crystal; system; theory; remark; binding energy to the surface (negative if bound) [eV]
SiH2I2 on Ni-terminated δ-Ni2Si(100) (b < a < c setting) with 5.7 Cl nm⁻² preadsorbed; in-plane cell area 1.05 nm²; optB88-vdW//rev-vdW-DF2; "the same calculation in rev-vdW-DF2 missed its lab check on clean surfaces; an adsorbed state may be short-lived; it may split as it lands"; -1.49